compound & space group & case & method & remark & result & experimental value \\
\hline
α-Co & #194 & (10-11) surface & DFT-r2SCAN & - & surface formation energy 2.5 J m⁻² & Co (β (HCP), P63/mmc): mean surface energy 2.1 J/m² \\
Mn2Ti7Nb2N9 & I4/mmm & double counting: fixed, bands: pbesol, kelvin: 600 & PBEsol+DMFT at 600 K with a fixed double counting & - & magnetic-ion share of the DMFT DOS at the gap edge where that share is smaller (0 if gapless or if a wide band sets the gap) 0.00 % & - \\
MoMn3Al2C2 & P3m1 & - & DFT-r2SCAN & the magnetic order is undecided & magnetic moment per atom 0.0 μB per atom & - \\
Al$_9$Fe$_6$Ge & #99 & (001) surface & DFT-r2SCAN & - & surface formation energy 1.3 J m⁻² & - \\
Ca4TiAs4 & P-43n & (210) surface & DFT-r2SCAN & may be polar & surface formation energy 0.9 J m⁻² & - \\
Nb$_5$CrO$_4$ & #123 & (001) surface, without spin polarization & DFT-r2SCAN & - & WF 3.4 eV & - \\
NiNbSi & #189 & - & DFT-r2SCAN & - & magnetic moment per atom 0.0 μB per atom & - \\
Mg2TiVN4 & R-3m & - & DFT-r2SCAN & the magnetic order is undecided & magnetic moment per atom 0.0 μB per atom & - \\
BaMg3O4 & P4/nmm & - & DFT-r2SCAN & - & calculated direct gap E$_g$^dir 2.22 eV & - \\
CoVWN4 & Pmma & - & DFT-r2SCAN & - & magnetic moment per atom 0.3 μB per atom & - \\
AgCu$_2$Mg & #143 & - & DFT-r2SCAN & - & average volume per atom 15 A^3/atom & - \\
Bi$_2$Te$_3$ & #166 & - & DFT-PBEsol & - & magnetic moment per atom 0.0 μB per atom & - \\
ZrCrCuS$_4$ & #91 & - & DFT-r2SCAN & - & largest atom-resolved magnetic moment 2.73 Bohr magnetons; saturation magnetization 0.00 T; energy advantage of parallel spin alignment over the best alternative arrangement -5 meV per magnetic atom & - \\
Sr$_3$As$_2$O$_8$ & #166 & - & r²SCAN+rVV10 & - & shear modulus G 48 GPa; Young's modulus E 124 GPa & - \\
Ag$_3$BaP & #63 & without spin polarization & DFT-r2SCAN & - & ρ 7.22 g cm⁻³; cohesive energy of the solid 3.31 eV/atom; density of states at the Fermi level 0.129 per eV per atom & - \\
Bi$_4$In$_3$ZnLi & #156 & (11-20) surface & r²SCAN+rVV10 & - & WF 4.2 eV & - \\
SnInAs & #164 & - & r²SCAN+rVV10 & - & average volume per atom 31 A^3/atom & - \\
MgSiF$_6$ & #201 & - & DFT-r2SCAN & - & shear modulus G 45 GPa; Young's modulus E 98 GPa & - \\
MoGa$_2$O$_5$ & #12 & - & DFT-r2SCAN & - & ρ 5.67 g cm⁻³; energy above the lowest-energy combination of other phases 267 meV/atom; cohesive energy of the solid 5.02 eV/atom; density of states at the Fermi level 0.13 per eV per atom & - \\
Co2Be & I4/mmm & (101) surface & DFT-r2SCAN & - & WF 4.6 eV & - \\
HfSi6 & Pmn21 & - & DFT-r2SCAN & - & magnetic moment per atom 0.0 μB per atom & - \\
SrZnNiO3 & Pmc21 & - & r²SCAN+U & - & enthalpy of formation -1.9 eV/atom & - \\
CuOHBr & #2 & - & r²SCAN+rVV10 & - & magnetic moment per atom 0.0 μB per atom & - \\
NbLa$_3$S$_5$ & #193 & - & r²SCAN+rVV10 & - & enthalpy of formation -2.1 eV/atom & - \\
CaCu3Ni2W2O12 & Pn-3 & - & DFT-r2SCAN & - & bulk modulus K 191 GPa & - \\
CdZn4Te5 & I-4 & - & a photovoltaic cell's simulation (drift-diffusion, with HSE06's gap and AMSET on r²SCAN's bands) & - & photovoltaic efficiency η under lamplight 30.1 %; FF under lamp light 80 %; short-circuit photocurrent normalised to incident optical power from the lamp 416 mA/W; V$_{oc}$ under lamp light 0.91 V & - \\
MgBaO$_2$ & #152 & - & DFT-r2SCAN & - & magnetic moment per atom 0.0 μB per atom & - \\
Zn$_3$Hf & #63 & - & DFT-r2SCAN & - & bulk modulus K 121 GPa & - \\
ZrMoO5 & P21/c & - & r²SCAN+rVV10 & - & enthalpy of formation -2.7 eV/atom & - \\
Ti2S3 & Cmc21 & - & r²SCAN+rVV10 & - & ρ 3.67 g cm⁻³; cohesive energy of the solid 5.44 eV/atom; density of states at the Fermi level 0.487 per eV per atom & Ti2S3 (phase not stated): density 3.584 g/cm³ \\
Si3S4 & I-4 & - & r²SCAN+rVV10 & - & enthalpy of formation -0.6 eV/atom & - \\
WSr$_3$P$_4$ & #62 & - & DFT-r2SCAN & - & enthalpy of formation -1.0 eV/atom & - \\